First-principles data

compound; space group; method; result
Zn2Fe; I41/amd, tetragonal; r2SCAN meta-GGA; "nearest neighbours (Fe–Fe) 2.58 Å; nearest neighbours (Fe–Zn) 2.59 Å; nearest neighbours (Zn–Zn) 2.60 Å"
Y2MgIr3Si4; P-4m2; r2SCAN meta-GGA; "nearest neighbours (Ir–Si) 2.35 Å; nearest neighbours (Mg–Si) 2.54 Å; nearest neighbours (Y–Si) 3.13 Å"
MnAgZn2; Fm-3m; r2SCAN meta-GGA; "nearest neighbours (Ag–Zn) 2.69 Å; nearest neighbours (Mn–Zn) 2.69 Å"
AlGa3Cu4La2; P-4m2, tetragonal; r2SCAN meta-GGA; "nearest neighbours (Cu–Ga) 2.47 Å; nearest neighbours (Cu–Al) 2.51 Å; nearest neighbours (La–Ga) 3.24 Å"
FeZrSc; C2/m, monoclinic; r2SCAN meta-GGA; "nearest neighbours (Fe–Fe) 2.31 Å; nearest neighbours (Zr–Fe) 2.69 Å; nearest neighbours (Sc–Fe) 2.73 Å"
Co2MgLa5; Immm, orthorhombic; r2SCAN meta-GGA; "nearest neighbours (La–Co) 2.70 Å; nearest neighbours (La–Mg) 3.63 Å"
As2P; C2/m, monoclinic; r²SCAN+rVV10; nearest neighbours (As–P) 2.36 Å
TiPd4Al3; R-3m; r2SCAN meta-GGA; "nearest neighbours (Pd–Al) 2.63 Å; nearest neighbours (Ti–Pd) 2.66 Å"